Simulation summary

- ε-TaN(10-11), N termination, with H in a subsurface interstitial site, the most weakly bound atom of an adsorbed layer of 9.5 H atoms/nm² (8 per cell), with the others left on the surface, most stable site up to 2.15 Å deep: r2SCAN+rVV10 on rescaled rev-vdW-DF2 geometries (remark: the same calculation in rev-vdW-DF2 missed its lab check on pure metals) energy with respect to surface-adsorbed H 0.81 eV
- α-aluminium oxide (R-3c, rhombohedral), Hf-on-Al substitution neighboring a Zn-on-Al substitution (Hf_Al–Zn_Al), charge +1, spin 1/2, about C1 symmetry, nucleus: O with 3 Al at 1.88 to 1.99 Å and 1 Zn at 1.95 Å, with the most spin: r2SCAN on HSE06 geometries (remark: HSE06, which gave the structure, may spread the hole too far) quadrupolar coupling constant χ of oxygen-17 -6.37 MHz, net spin within the atom's Voronoi cell 0.295 electrons
- IGZO (InGaZnO4) (P2/m, monoclinic), Ga-on-Zn antisite defect neighboring a vacant In site (Ga_Zn–Va_In), with its cations ordered, on the In site with 6 O neighbours at a mean 2.19 Å, net spin 2 μB at charge 0 and 1 μB at charge -1: DD-r2SCAN (remark: one charge is never the lowest (negative U); the same atoms are lower as another defect; from an extrapolated curve; such barriers missed their lab check, and real ones can be far lower) classical e⁻ capture barrier (CCD curve crossing, q_initial = 0) 0.24 eV, classical barrier for hole capture at charge state -1 (configuration-coordinate diagram) 0.00 eV
- bare Al(111) slab, surface Al atom (bonded to 6 Al, and to C of the adsorbate; 0.6 Å above the adsorbate-free surface's top heavy atom; one of 2 alike) beside the adsorbed product of the step AlMe2* → AlMe* + Me* (earlier: AlMe3 monomer dissociates at its bond to Me), coverage 0.91 per nm²: PBEsol ΔSCF on r2SCAN+rVV10 geometries (remark: its lab check passed, but had no case like this; the product may have lower forms) Al 2p3/2 binding energy (referenced to the Fermi level, calibrated to one measured line) 72.66 eV, Al 2p3/2 chemical shift referenced to the substrate's own Al 2p3/2 line 0.02 eV
- NO adsorbed on fluorinated bixbyite Y2O3(111), with 3.1 bridging F per nm², coverage 0.52 per nm², intact: r2SCAN+rVV10 (remark: not checked against measurements) adsorption energy, negative when adsorption is favourable -0.51 eV
- RuCl_ad → Ru_ad + Cl_ad on RuAl (110) (Al/Ru termination): rev-vdW-DF2 (remark: this method missed its lab check) activation energy from the adsorbed reactant 0.54 eV
- Al3Zr (I4/mmm), free-standing 1.36 nm diameter [110] nanowire, D023 structure, 48 atoms per repeat, as Al36Zr12: PBEsol on rescaled r2SCAN geometries (remark: not checked against measurements) E − E_bulk per atom at 0 K 0.577 eV atom⁻¹, excess energy per unit nominal surface area at 0 K 1.84 J/m^2
- interstitial H in amorphous In-Ga oxide (In:Ga = 1:5), 180-atom sample no. 2: HISS + transition-state theory with r2SCAN prefactors (remark: a learned potential made the glass; the activation energy is too high, to judge by measurements) log10 diffusion coefficient (cm²/s) of the defect with charge +1 at T = 100 °C -18.2, log10 diffusion coefficient (cm²/s) of the defect with charge +1 at T = 200 °C -14.9, log10 diffusion coefficient (cm²/s) of the defect with charge +1 at T = 300 °C -12.7, log10 diffusion coefficient (cm²/s) of the defect with charge +1 at T = 400 °C -11.1
- Rh (Fm-3m), Ti-O pair (Ti on Rh's site and interstitial O), 108-site supercell, 4.18 Å apart, sharing 1 host neighbour, O beside 4 Rh: PBEsol on rescaled r2SCAN geometries (remark: not checked against measurements; the interaction reaches far, so further shells and periodic images may matter) Eb (positive if bound) 0.098 eV
- α-cristobalite SiO2 (101) with silanol number αOH = 4.9 nm⁻² (single silanols), C atom (in C9H24N3Zr; bonded to 3 H and N; 3.3 Å above the adsorbate-free surface's top heavy atom) of the adsorbed product of the step O-H* + Zr(NEtMe)4 → O-Zr(NEtMe)3* + HNEtMe, coverage 0.61 per nm²: HSE06 ΔSCF on r2SCAN+rVV10 geometries (remark: not checked against measurements; the product may have lower forms) C 1s chemical shift relative to C bonded to 3 H and N in gaseous tetrakis(ethylmethylamido)zirconium, averaged over 4 such atoms 0.28 eV
- ordered Hf0.5Zr0.5O2 (Pc, monoclinic), Mg-on-Hf substitution neighboring an Y-on-Zr substitution (Mg_Hf–Y_Zr), an ordered alloy, in its lowest form at each charge: HSE06 (remark: the pair may not be bound; its two charges lie on unlike sites or axes; not checked against measurements) thermodynamic transition level ε(-1/-3) relative to the valence band maximum at a hydrostatic volumetric strain of -1.5% 1.382 eV, thermodynamic transition level ε(-1/-3) relative to the valence band maximum at a hydrostatic volumetric strain of +1.5% 1.332 eV, (-1/-3) charge transition level above the VBM at -2% biaxial strain in the (001) plane 1.387 eV, (-1/-3) charge transition level above the VBM at +2% biaxial strain in the (001) plane 1.361 eV, Fermi level above EV at which the stable charge state changes between -1 and -3, at -1% strain under uniaxial stress along [100] 1.347 eV, Fermi level above EV at which the stable charge state changes between -1 and -3, at +1% strain under uniaxial stress along [100] 1.359 eV
- wurtzite gallium(III) nitride, Cd-on-Ga substitution neighboring a Cd-on-Ga substitution (Cd_Ga–Cd_Ga), net spin 2 μB at charge 0 and 1 μB at charge -1: r2SCAN (remark: such values missed their lab check) ΔE_rel at q = 0, initial geometry q = -1 0.17 eV, S (q = 0, from the q = -1 geometry) 2.4, effective phonon energy ħΩ in charge state 0, along the 0/-1 configuration coordinate 29 meV, ΔE_rel at q = -1, initial geometry q = 0 0.17 eV, S (q = -1, from the q = 0 geometry) 2.5, effective phonon energy ħΩ in charge state -1, along the 0/-1 configuration coordinate 31 meV